hydroxylated alpha-phase Al$_{2}$O$_{3}$ (0001) with 15.3 × 10¹⁴ bridging OH groups per cm², surface O atom (bonded to 2 Al, and to Si of the adsorbate; 0.1 Å above the adsorbate-free surface's top heavy atom) beside the adsorbed product of the step O-H* + SiH2I2 → O-SiH2I* + HI, coverage 0.73 per nm²
functional: r2SCAN+rVV10
remark: the product may have lower forms
shortest O–Al bond length: 1.84 Å
maximum O–Al bond length: 2.00 Å
O–Si bond length to the adsorbate: 1.62 Å